Simulation summary

Within r²SCAN-D4//ωB97X-D3(BJ), the gas-phase dissociative electron attachment e⁻ + GaMe(NH2)2 → GaMe(NH2)⁻ + NH2 (remark: not checked against measurements) is found to have a thermodynamic threshold energy at 0 K of 2.57 eV.

Within RPBE//rev-vdW-DF2, SiClOCH(CH₂N(CH₃)₂)(CH₃) adsorbed on Si-terminated NiSi₂(111) (remark: the same calculation in rev-vdW-DF2 missed its lab check) is found to have a formation energy (against CH4(g), NH3(g), H2O(g), SiH4(g), HCl(g) and H2(g)) of 5.04 eV.

Within r²SCAN+rVV10, o-HfO₂ (Pca2₁, polar) ((001) film, +2% biaxial strain, single domain, axis 1 = long axis, axis 3 ∥ P (fluorite reference)) (remark: not checked against measurements) is found to have a piezoelectric stress constant e33 of -2.03 C m⁻², a piezoelectric stress constant e31 of -2.84 C m⁻², a piezoelectric stress constant e32 of -1.75 C m⁻², a piezoelectric stress constant e15 of -0.55 C m⁻² and a piezoelectric stress constant e24 of 0.45 C m⁻².

Within ωB97M-V//ωB97X-D3(BJ), the gas-phase electron-impact dissociative ionization e + TiCl₃(OAc) → TiCl₂(OAc)⁺ + Cl + 2e (remark: not checked against measurements) is found to have a thermodynamic threshold energy at 0 K of 11.15 eV.

the dissociation of adsorbed CH₃CNHCH₂ into adsorbed CH₃CNHCH and H on Ru(0001) was studied in rev-vdW-DF2, where its stretched C-H bond length in the TS geometry (bond breaking) equals 1.57 angstrom, its ν_imag of the transition state (magnitude, slab frozen) equals 812 cm-1, its net charge on the adsorbate at the saddle point (Bader partitioning) equals -0.29 e and its E_ZPE(TS) − E_ZPE(IS) equals -0.12 eV.

Within r²SCAN+rVV10//rev-vdW-DF2, the reaction Mo(N(CH3)2)N* → Mo(N(CH3)2)* + N* on Mo/N-terminated β-Mo2N(001) (remark: the same calculation in rev-vdW-DF2 missed its lab check) is found to have an Ea from the adsorbed reactant of 1.32 eV.

An ordered monolayer of the silanetriol C12H25F3O3Si (O-H* + R-Si(OH)3 → O-Si(OH)2R* + H2O, R = 12,12,12-trifluorododecyl) on α-SiO₂(0001) (quartz) bearing 9.7 geminal Si-OH groups per nm² was studied in rev-vdW-DF2 (remark: not checked against measurements; the silanes aren't cross-linked; a small difference, which magnifies errors; at one density or more, includes a rearrangement of the surface), where its differential reaction energy per molecule from 3.25 to 4.87 molecules/nm² (negative = favorable) equals -1.2 eV.

Within DFT-r2SCAN, O vacancy close to the Ge(001)/Al₂O₃ interface (within the amorphous Al₂O₃ layer, 1.4 Å from its boundary with the upper (001) face of Ge (interface 1), 1 Al and 1 Ge in the site's first coordination shell) (remark: one site in one model; shallow levels aren't counted; includes a wider rearrangement of the stack) is found to have a charge state stable for all Fermi levels in the Ge band gap of 0.00 e.

Within DFT-r2SCAN, the Σ73 (11 5 0)[001] symmetric tilt grain boundary in bcc W (remark: this method missed its lab check) is found to have a grain boundary energy of 3.051 J m-2 and an excess volume per unit interface area of 0.35 angstrom.

Within DFT-HSE06, interstitial Cl in amorphous In-Ga-Zn oxide (In:Ga:Zn = 1:3:2) (at a site where it rests at charge -1 as a chloride ion, with Cl bonded to Zn at 2.35 Å, In at 2.54 Å, In at 2.67 Å, Fermi level at the conduction band minimum, against ½Cl2) (remark: a learned potential made the glass; not checked against measurements; one site in one model) is found to have a defect formation energy E^f[X^q] for q = -1 of -0.50 eV.

A Zn atom (bonded to 4 O at 1.96 to 2.03 Å) (the higher in coupling of 2 such) in amorphous Ga-Zn-O with Ga:Zn = 1:5 (pristine structure from quench run 1) was studied in DFT-r2SCAN (remark: such values missed their lab check; a learned potential made the glass), where its ⁶⁷Zn quadrupolar coupling constant C_Q equals 43.6 MHz and its quadrupolar asymmetry parameter ηQ equals 0.06.

interstitial H in a stack of monoclinic HfO2(010) between Mo(110) electrodes with 5.6 more O per nm² (9.4×10¹³ defects/cm² in monoclinic HfO₂, 10.4 Å from the electrode's outermost atomic layer at interface 2) was studied in LAK (remark: one site in one model), where its charge state adopted at the electrode's Fermi energy equals -1 e, its electrons donated by the defect to the electrode (Bader) equals -0.39 and its net atomic charge of H from Bader analysis equals -0.56 e.

a three-N-backed Al dangling-bond trap near Si₃N₄ on polar-face Al₀.₂₅Ga₀.₇₅N (0.7 Å into the Al0.25Ga0.75N from interface 1, the metal face, (0001), of Al0.25Ga0.75N against Si3N4, total charge 0, reaction: Al-H + H′2 → Al-H′ + HH′) was studied in HISS (remark: one path at one site in one model; not checked against measurements), where its energy of reaction (final minus initial state) equals 0.00 eV.

gaseous SiF2(OPh) (name: difluoro(phenoxo)silicon) was studied in ωB97M-V//ωB97X-D3(BJ) (remark: not checked against measurements), where its first adiabatic ionization energy equals 7.75 eV.

An O atom (bonded to 3 In and 1 Ga at 1.86 to 2.37 Å) in amorphous In-Ga-Zn-O (In:Ga:Zn = 10:1:1) (pristine structure from quench run 3) was studied in r²SCAN with semicore states (remark: such values missed their lab check; a learned potential made the glass), where its oxygen-17 quadrupolar coupling C_Q equals -3.00 MHz.

A Cl atom (bonded to Al of the surface) of reacted AlMe2Cl (split into C2H6Al (on Al and O) and Cl (on Al)) on pristine surface of amorphous Al₂O₃ (at a coverage of 0.90/nm²) was studied in HSE06 ΔSCF on r²SCAN+rVV10 geometries (remark: its lab check passed, but had no case like this; one small patch, and a learned potential made the glass; other products may be lower), where its Cl 2p3/2 XPS binding energy referred to the vacuum level of the surface before adsorption and calibrated to a single measured peak equals 204.31 eV.

Within r²SCAN+rVV10, polar orthorhombic (Pca21) Hf0.5Zr0.5O2 with In on 12.5% of the cation sites and compensating vacancies on 3.12% of the O sites (stress-free, one quasi-random Hf14Zr14In4O62 cell, uniform polarization reversal with the polar and spacer layers swapping roles) (remark: not checked against measurements) is found to have an energy barrier for polarization reversal of 44.1 meV per formula unit, an energy of the switched state relative to the initial state, with the dopant sites unchanged of 31.1 meV per formula unit and a Ps = ΔP/2 along the c axis of 42.1 μC cm⁻².

An O atom (bonded to 2 In and 1 Zn; 2.39 Å from the defect) at interstitial H (charge +1; as a hydroxyl; nearest metals Zn at 2.5 Å, Zn at 2.6 Å, In at 2.7 Å, In at 3.0 Å and Zn at 3.3 Å) in amorphous In-Ga-Zn-O (In:Ga:Zn = 5:1:6) was studied in HSE06 on r²SCAN geometries (remark: such values missed their lab check; a learned potential made the glass), where its oxygen-17 quadrupolar coupling C_Q equals 4.68 MHz.

Within LAK on r²SCAN geometries, an In atom (bonded to 5 O and 1 H; to 6 O without the defect; 2.25 Å from the defect) at an O vacancy holding two H (charge +2; as one H on metal and a hydroxyl; the missing O was bonded to 3 In; nearest metals In at 1.8 Å, In at 2.2 Å, In at 2.3 Å, In at 3.7 Å and In at 3.7 Å) in amorphous In-Ga oxide (In:Ga = 3:1) (remark: such values missed their lab check, which had only other elements; a learned potential made the glass; the sign means little, as η is near 1) is found to have a ¹¹⁵In NMR quadrupolar coupling parameter C_Q of -139 MHz.

an O vacancy in amorphous In-Ga-Zn oxide (In:Ga:Zn = 1:2:1) (mean over sites) was studied in HISS (remark: a learned potential made the glass; not checked against measurements; in r2SCAN it would probably ionise first at most sites; a larger cell would probably lower r2SCAN's barrier at some sites), where its minimum single-hop barrier for vacancy migration, q = 0 equals 2.10 eV.

Within r²SCAN+rVV10//rev-vdW-DF2, SiH2F2 adsorbed on Si/Ti-terminated C54-TiSi2(131) (axes a < b < c) (remark: the same calculation in rev-vdW-DF2 missed its lab check on binding energies; some starts fell apart, so it may be short-lived) is found to have a harmonic-oscillator adsorption free energy at 10 Pa, 200 °C of -0.15 eV, a harmonic-oscillator adsorption free energy at 10 Pa, 300 °C of 0.11 eV and a harmonic-oscillator adsorption free energy at 10 Pa, 400 °C of 0.36 eV.

Within DFT-HSE06, interstitial H in amorphous In-Zn oxide (In:Zn = 1:5) (mean over sites, Fermi level at the conduction band minimum, against ½H2) (remark: a learned potential made the glass; not checked against measurements) is found to have a defect formation energy E^f[X^q] for q = +1 of -0.85 eV and an E_f (q = -1, hydride only at q = -1) of 1.11 eV.

An O atom (neighbours Ga at 1.87 Å (which has 4 O), Ga at 1.90 Å (4 O), Zn at 2.10 Å (4 O), In at 2.38 Å (5 O); 2.35 Å from the defect) at interstitial H (charge -1; as H on metal; nearest metals In at 1.9 Å, In at 1.9 Å, Ga at 2.8 Å, Ga at 2.9 Å and In at 3.2 Å) in amorphous In-Ga-Zn-O (In:Ga:Zn = 4:2:3) was studied in DFT-r2SCAN (remark: not checked against measurements; a learned potential made the glass; usually not the lowest form at this charge; without the cell's charged background, about 0.2 eV higher per unit of positive charge; with the core hole its sign may differ), where its O 1s binding energy shift without final-state effects, relative to the O average in the defect-free film equals 0.17 eV and its O 1s binding energy shift in the initial-state approximation, relative to the same atom without the defect equals -0.52 eV.

A Zn atom (bonded to 4 O at 1.88 to 1.99 Å) in amorphous In-Ga-Zn-O (In:Ga:Zn = 1:1:2) (pristine structure from quench run 6) was studied in DFT-r2SCAN (remark: such values missed their lab check; a learned potential made the glass; the sign means little, as η is near 1), where its ⁶⁷Zn quadrupolar coupling constant C_Q equals -19.4 MHz and its quadrupolar asymmetry parameter ηQ equals 0.94.